Crystal	Symmetry	Theory	Remark	Result
La4BiCl5	C2/m, #12	r²SCAN+rVV10	-	formation energy from the elements -2.1 eV per atom
cubic double perovskite Ba2ScOsO6	-	r2SCAN meta-GGA	-	theoretical minimum direct band gap 0.81 eV; theoretical fundamental gap including spin–orbit effects 0.53 eV
Ca2Au15Bi2	R-3m, #166	r2SCAN meta-GGA	-	g(E_F) 0.32 per eV per atom
Ni2Ge	Pnma, #62	r2SCAN meta-GGA	-	occupation n_3d per Ni atom 8.9; band center ε_3d − E_F of occupied Ni states -2.24 eV; occupation n_4s per Ge atom 1.5; band center ε_4s − E_F of occupied Ge states -10.16 eV; occupation n_4p per Ge atom 3.1; band center ε_4p − E_F of occupied Ge states -4.88 eV
Nb2Pd	Fmmm, #69	r2SCAN meta-GGA	-	plasma frequency ω_p 5.95 eV; RMS Fermi velocity 5.83 ×10⁵ m/s; electrical resistivity times electron MFP 8.53 ×10⁻¹⁶ Ω m²; lowest plasma frequency ω_p 5.06 eV; plasma frequency along the direction where it is highest 7.31 eV; resistivity scaling figure of merit ρλ for the best axis 5.50 ×10⁻¹⁶ Ω m²
LaSc2Au3	P4/mmm, #123	r2SCAN meta-GGA	-	incompressibility K 97.1 GPa
Ba6Ga5O	R-3c, #167	r2SCAN meta-GGA	metallic, and in good metals electrons carry most of the heat	Pugh's ductility index (B/G) 1.75; v_l 3.28 km s⁻¹; transverse elastic wave velocity v_t 1.87 km s⁻¹; mean sound velocity v_m 2.08 km s⁻¹; Debye temperature θ_D 197 K; κ_ph,min 0.39 W/(m·K)
HfPd6Pt	P4/mmm, #123	r2SCAN meta-GGA	-	stiffness coefficient c11 316 GPa; stiffness coefficient c12 102 GPa; stiffness coefficient c13 173 GPa; stiffness coefficient c33 251 GPa; stiffness coefficient c44 91.7 GPa; stiffness coefficient c66 35.6 GPa